Computed values

C$_{12}$H$_{5}$Cl$_{2}$F$_{4}$Hg$_{2}$NO$_{2}$ (P2$_{1}$) was studied in r²SCAN+rVV10, where its mean Bader basin volume (F) equals 15.5 Å³. Within r²SCAN+rVV10, C$_{18}$H$_{42}$N$_{4}$O$_{4}$ (P$\bar{1}$) is found to have a mean Bader basin volume (C) of 7.6 Å³, a mean Bader basin volume (H) of 5.7 Å³, a mean Bader basin volume (O) of 16.0 Å³ and a mean Bader basin volume (N) of 16.7 Å³. Y6Fe2Ga (Immm) was studied in r2SCAN meta-GGA, where its mean Bader basin volume (Y) equals 22.0 Å³, its mean Bader basin volume (Fe) equals 28.5 Å³ and its mean Bader basin volume (Ga) equals 40.5 Å³. Within r2SCAN meta-GGA, Cs$_{2}$KTlF$_{6}$ (C2/m) is found to have a mean Bader basin volume (Cs) of 36.3 Å³, a mean Bader basin volume (K) of 18.0 Å³, a mean Bader basin volume (Tl) of 14.7 Å³ and a mean Bader basin volume (F) of 17.0 Å³.